DFT results

tetragonal Ca₂OTe [P4/nmm], for T = 600 K by r²SCAN → intragrain lattice thermal conductivity along a for a grain size of 100 nm 2.4 W/(m·K), κ_L along b in a single 100 nm grain 2.4 W/(m·K), single-grain lattice thermal conductivity κ_l (c axis, 100 nm grain) 1.5 W/(m·K)
rhombohedral CaCs₄F₁₂Ni₃ [R-3m], for T = 300 K by r2SCAN+U → intragrain lattice thermal conductivity along a for a grain size of 100 nm 1.3 W/(m·K), κ_L along b in a single 100 nm grain 1.3 W/(m·K), single-grain lattice thermal conductivity κ_l (c axis, 100 nm grain) 1.9 W/(m·K)